According to rev-vdW-DF2//r2SCAN+rVV10, HfCl4 adsorbed on a full inhibitor layer of pinacolborane (bound by HBpin → BC6H12O2* + ½ H2; 2.7 per nm²) on bare tungsten(110) (slab cell with a surface area of 1.48 nm²) (remark: not checked against measurements; it binds more strongly between the inhibitors) has an energy of molecular adsorption, with negative values meaning bound of -0.39 eV.